First-principles data

We ran rev-vdW-DF2//r2SCAN+rVV10 on the reaction Mo(NMe2)4 → C8H23MoN4* + H* (by C-H scission; Mo(NMe2)4 = tetrakis(dimethylamido)molybdenum) at a full inhibitor layer of butanethiol (bound by BuSH → C4H9S* + ½ H2; 5.9 per nm²), less one molecule per cell, on bare molybdenum(110) (A = 1.54 nm² per cell) (remark: not checked against measurements; a product has no bond to the surface, and might desorb) and found that its reaction energy to the adsorbed products, relative to the separated reactants is 0.79 eV.

When the reaction Ru(acac)2* + O* → Ru(acac)* + CH3C(O)2CHC(CH3)O* on Ru(0001) (acac: acetylacetonate) is calculated with RPBE//rev-vdW-DF2 (remark: this method puts whole depositions too far uphill), the reaction energy at infinite separation of the adsorbed species is -0.04 eV.